Simulation summary

Crystal; System; Theory; Remark; net number of Al atoms deposited per unit area per cycle at 100 °C [atoms/nm²]; net number of Ru atoms deposited per unit area per cycle at 100 °C [atoms/nm²]; net number of Al atoms deposited per unit area per cycle at 200 °C [atoms/nm²]; net number of Ru atoms deposited per unit area per cycle at 200 °C [atoms/nm²]
thermal ALD of RuAl on Al-terminated RuAl(100) from Ru(tmm)(CO)3, then Al(N(CH3)2)3, then H2; doses: 10 Pa for 2 s then 100 Pa for 10 s then 100 Pa for 10 s, with 5 s purges, tmm: trimethylenemethane; a mean-field microkinetic model on r2SCAN+rVV10//rev-vdW-DF2 (worse than guessing on published processes); "this model missed its lab check; growth from the precursor alone may be false; the model has no sink for the precursor's carbon, so any that stays limits growth; no growth of RuAl, with solid C favoured; that may be false, as this functional puts deposition too far uphill"; 0.00; 0.00; 0.00; 0.00